DFT results

RPBE ΔSCF on r2SCAN+rVV10 geometries run on bare Cu(111) slab, Sb atom (in H2Sb; bonded to 2 H, and to 3 Cu of the surface) of reacted SbH3 (split into H2Sb (on Cu) and H (on Cu)), θ = 1.14 nm⁻² (remark: its lab check passed, but had no case like this; its calibration, in a metal, may not carry over; other products may be lower) finished: BE(Sb 3d5/2) relative to the Fermi edge with single-line experimental calibration = 528.16 eV